Calculated properties

Compound	Symmetry	Theory	Remark	Highest Γ-point phonon frequency [cm⁻¹]
CoLaO2Se	Pmm2	DFT-PBEsol	without LO-TO splitting	626